First-principles data

[SevenNet-0 (machine-learned potential)] Ta₄Mo₃ (space group R3m, No. 160) (remark: without LO-TO splitting): highest phonon wavenumber at q = 0 (without LO–TO splitting) = 161 cm-1
[MACE-MPA-0 (machine-learned potential)] CdAl₄As₄Se (space group R3m, No. 160) (remark: without LO-TO splitting): highest phonon wavenumber at q = 0 (without LO–TO splitting) = 349 cm-1
[GGA-PBEsol] MgSc2In (space group Pmmm) (remark: without LO-TO splitting): highest phonon wavenumber at q = 0 (without LO–TO splitting) = 252 cm-1
[MACE-MPA-0 (machine-learned potential)] Al₆PAs₅ (space group C2, No. 5) (remark: without LO-TO splitting): highest phonon wavenumber at q = 0 (without LO–TO splitting) = 382 cm-1
[GGA-PBEsol] BaNiCu₂ (space group R3m, No. 160) (remark: without LO-TO splitting): highest phonon wavenumber at q = 0 (without LO–TO splitting) = 247 cm-1
[PET-OMat-S (machine-learned potential)] Pd2Au3Sn2 (space group C2/m) (remark: without LO-TO splitting): highest phonon wavenumber at q = 0 (without LO–TO splitting) = 159 cm-1
[GGA-PBEsol] HfNbIn (space group I4mm, No. 107) (remark: without LO-TO splitting): highest phonon wavenumber at q = 0 (without LO–TO splitting) = 181 cm-1
[GGA-PBEsol] ScZrTe (space group P4/nmm, No. 129) (remark: without LO-TO splitting): highest phonon wavenumber at q = 0 (without LO–TO splitting) = 260 cm-1
[PET-OMat-S (machine-learned potential)] CaAuInGa (space group C2/m, No. 12) (remark: without LO-TO splitting): highest phonon wavenumber at q = 0 (without LO–TO splitting) = 184 cm-1
[EAM (force field)] Co₂Pd₃Ni₄ (space group C2/m, No. 12) (remark: without LO-TO splitting): highest phonon wavenumber at q = 0 (without LO–TO splitting) = 255 cm-1
[GGA-PBEsol] Ga₄NP₂Sb (space group P3m1, No. 156) (remark: without LO-TO splitting): highest phonon wavenumber at q = 0 (without LO–TO splitting) = 588 cm-1
[PET-MAD-S 1.6 (machine-learned potential)] LaScPd₂Ga₂ (space group P-3m1, No. 164) (remark: without LO-TO splitting): highest phonon wavenumber at q = 0 (without LO–TO splitting) = 208 cm-1